Computed values

At the optB88-vdW level, a Cᵢ⁰ center in Hf₆ZrC₃N₄ (space group C2/m) (supercell size: 42 atoms) shows a DOS within ~0.4 eV of E_F of 0.247 states/eV per atom.
At the r²SCAN+D3(BJ) level, WTiMo₂Se₇S (space group P1) (two widely spaced dopants) shows a DOS within ~0.4 eV of E_F of 0.327 states/eV per atom.
According to HSE12, a Pt_Au center (next to 6 Bi and 2 Cu) in Au₂Cu₄Sn₃Bi₃ (space group P3m1) (1 of 6 replaced) has a DOS within ~0.4 eV of E_F of 0.356 states/eV per atom.
According to r2SCAN meta-GGA, Ca₂Ru₂O₇ (space group I4₁/amd) has a DOS within ~0.4 eV of E_F of 0.648 states/eV per atom.
According to HSE06 hybrid DFT, CuIn₄ (space group C2/m) has a DOS within ~0.4 eV of E_F of 0.340 states/eV per atom.
According to r²SCAN+D3(BJ), a V_Ru⁰ center in RuI₃ (space group P3̄1m) (supercell size: 24 atoms) has a DOS within ~0.4 eV of E_F of 0.902 states/eV per atom, a spin polarization near the Fermi level of -38.69 % and a maximum site-projected spin moment of 0.960 μ_B.
At the BEEF-vdW level, a Pd_La⁰ center (12-fold site) in La₂Pd₅Ge₂ (space group P4/mmm) (supercell size: 36 atoms) shows a DOS within ~0.4 eV of E_F of 0.535 states/eV per atom.
According to DFT-LDA, NiPdSi₂ (space group P4mm) has a DOS within ~0.4 eV of E_F of 0.299 states/eV per atom.
At the DFT (PBEsol) level, Sr₂Mg₄InGa₃ (space group P4̄m2) shows a DOS within ~0.4 eV of E_F of 0.516 states/eV per atom.
At the r²SCAN+SOC level, a N_C center in YRu₂Zn₂C (space group P4/mmm) (1 of 4 replaced) shows a DOS within ~0.4 eV of E_F of 0.407 states/eV per atom.
At the rVV10 level, a V_S⁰ center (site 1 of 2) in TiMo₃S₂Se₆ (space group P3m1) (supercell size: 48 atoms) shows a DOS within ~0.4 eV of E_F of 0.232 states/eV per atom.
At the r²SCAN+SOC level, a neutral Sr vacancy (14-fold site) in Sr3Mg4Au4 (space group Immm) (33-atom cell) shows a DOS within ~0.4 eV of E_F of 0.431 states/eV per atom.